DFT results

Task: estimate the optPBE-vdW result for Ir4NbSn7 (space group Amm2) (middle pair) (remark: doubtful: it includes the strain energy of another functional's geometry).
Answer: interaction energy of the pair (negative for attraction) 0.259 eV

Task: estimate the MACE-MPA-0 (machine-learned potential) result for Ga2In5CdAs6Sb2 (space group P1, #1) (near configuration).
Answer: interaction energy of the pair (negative for attraction) 0.202 eV

Task: estimate the PET-OMAD-S (machine-learned potential) result for Cd9Se3Te5S (space group P31m, #157) (near configuration).
Answer: interaction energy of the pair (negative for attraction) 0.098 eV

Q: What does MACE-MPA-0 (machine-learned potential) give for IrY4Si7 (space group Cmcm, #63) (well-separated dopants) (remark: doubtful: the cell, or its vacuum, may be too small for this result)?
A: The interaction energy of the pair (negative for attraction) is 0.327 eV.

Task: estimate the DFT (r2SCAN) result for Y9Cu2Pd22Au3 (space group P1) (middle pair) (remark: doubtful: the reference from which the result counts may be unsound).
Answer: interaction energy of the pair (negative for attraction) 0.023 eV

Q: What does rev-vdW-DF2 give for Nb2Pt2S7Br (space group P3m1) (middle pair)?
A: The interaction energy of the pair (negative for attraction) is 0.926 eV.

Task: estimate the DFT-PBEsol result for Ta7Nb7V7C12P2 (space group P1) (close pair) (remark: doubtful: the reference from which the result counts may be unsound).
Answer: interaction energy of the pair (negative for attraction) -1.145 eV

Task: estimate the WC result for Sn3AlAu2Ag10 (space group Pmm2, #25) (well-separated dopants) (remark: doubtful: it includes the strain energy of another functional's geometry).
Answer: interaction energy of the pair (negative for attraction) 0.132 eV

Task: estimate the PET-OMAD-S (machine-learned potential) result for Zr2La13Ca (space group Amm2, #38) (near configuration).
Answer: interaction energy of the pair (negative for attraction) -1.564 eV

Task: estimate the hybrid DFT (HSE06) result for Mo15Si2Sb10 (space group Cm, #8) (intermediate defect pair) (remark: doubtful: it includes the strain energy of another functional's geometry).
Answer: interaction energy of the pair (negative for attraction) -0.120 eV

Task: estimate the PET-OMat-S (machine-learned potential) result for Cd4P7Te (space group P1, #1) (intermediate defect pair).
Answer: interaction energy of the pair (negative for attraction) -0.282 eV

Q: What does DFT (LDA) give for GaInSc4ON5 (space group Cm, #8) (well-separated dopants) (remark: doubtful: it includes the strain energy of another functional's geometry)?
A: The interaction energy of the pair (negative for attraction) is 0.196 eV.

Q: What does hybrid DFT (HSE06) give for In7ZrS8 (space group Cm, #8) (well-separated dopants) (remark: doubtful: it includes the strain energy of another functional's geometry)?
A: The interaction energy of the pair (negative for attraction) is -1.725 eV.

Task: estimate the DFT-PBEsol result for PtCo2Ni2Fe11 (space group Pmmm, #47) (well-separated dopants) (remark: doubtful: the reference from which the result counts may be unsound).
Answer: interaction energy of the pair (negative for attraction) 0.040 eV

Q: What does SOGGA give for GaAl11Cu6Ir6 (space group P1, #1) (intermediate defect pair) (remark: doubtful: it includes the strain energy of another functional's geometry)?
A: The interaction energy of the pair (negative for attraction) is -0.176 eV.

Task: estimate the DFT-PBEsol result for Ti4TaW13 (space group Cm) (middle pair) (remark: doubtful: the reference from which the result counts may be unsound).
Answer: interaction energy of the pair (negative for attraction) 0.033 eV